Compound; Theory; Remark; Result
gas-phase reaction [Ga(vinyl)Cl2]2 → 2 Ga(vinyl)Cl2; ωB97M(2)//PBE0-D3(BJ); not checked against measurements; dissociation enthalpy at 298 K 91.7 kJ/mol
the gas-phase reaction Mo2O4Br4 → 2 MoO2Br2; ωB97M-V//PBE0-D3(BJ); not checked against measurements; dissociation enthalpy at 298 K 22.7 kJ/mol
gas-phase reaction [V(SH)4]2 → 2 V(SH)4; CCSD(T)//PBE0-D3(BJ); "not checked against measurements; a ground state's spin is unsure; a large T1 diagnostic"; dissociation enthalpy at 298 K 98.2 kJ/mol
gas-phase reaction Mo2O2Cl6 → 2 MoOCl3; PBE0-D3(BJ); "not checked against measurements; a ground state's spin is unsure"; "dissociation enthalpy at 298 K 110.7 kJ/mol; reaction entropy at 298 K and 1 bar 217 J/(mol K)"
gas-phase reaction [ZnCl(OMe)]2 → 2 ZnCl(OMe); r2SCAN-D4//PBE0-D3(BJ); not checked against measurements; dissociation enthalpy at 298 K 184.8 kJ/mol
gas-phase reaction [Mg(NiPr2)2]2 → 2 Mg(NiPr2)2; PBE0-D3(BJ); not checked against measurements; "dissociation enthalpy at 298 K 185.8 kJ/mol; reaction entropy at 298 K and 1 bar 257 J/(mol K)"
gas-phase reaction [InHMe2]2 → 2 InHMe2; PBE0-D3(BJ); not checked against measurements; "dissociation enthalpy at 298 K 99.4 kJ/mol; reaction entropy at 298 K and 1 bar 184 J/(mol K)"
gas-phase reaction [ZrH4]2 → 2 ZrH4; CCSD(T)//PBE0-D3(BJ); not checked against measurements; dissociation enthalpy at 298 K 185.6 kJ/mol